Calculated properties

With r2SCAN+rVV10, we obtain for NiP2Se7 [P-1, triclinic] a cell volume per atom of 24.9 Å^3/atom.
Calculations on Co3Ta [I4/mmm, tetragonal] with r2SCAN yield a ΔE_f of -0.05 eV per atom.